{"compound": "monoclinic PbAg₂GeS₃Se", "space_group": "P2₁, #4", "method": "PET-OMat-S (machine-learned potential)", "E_f [eV/atom]": -0.30}